First-principles data

According to DFT-HSE06, interstitial hydrogen neighboring a barium-for-hafnium substitution in m-hafnium oxide (total spin moment of 0 μB in the +1 charge state and 1 μB in the 0 charge state) (remark: one charge is never the lowest (negative U); from an extrapolated curve; such values missed their lab check) has a Franck–Condon relaxation energy in charge state +1 after a vertical transition from charge state 0 of 2.51 eV and a Huang–Rhys factor S for relaxation in charge state +1 from the geometry of charge state 0 of 53.
According to DFT-r2SCAN, interstitial lithium neighboring platinum on a lattice site in diamond cubic silicon (total spin moment of 1 μB in the 0 charge state and 2 μB in the -1 charge state) (remark: the spin is unsure; such values missed their lab check) has a Franck–Condon relaxation energy in charge state 0 after a vertical transition from charge state -1 of 0.08 eV, a Huang–Rhys factor S for relaxation in charge state 0 from the geometry of charge state -1 of 4.1, an effective mode energy in charge state 0, one-dimensional 0/-1 configuration coordinate of 19 meV, a Franck–Condon relaxation energy in charge state -1 after a vertical transition from charge state 0 of 0.09 eV, a Huang–Rhys factor S for relaxation in charge state -1 from the geometry of charge state 0 of 4.9 and an effective mode energy in charge state -1, one-dimensional 0/-1 configuration coordinate of 18 meV.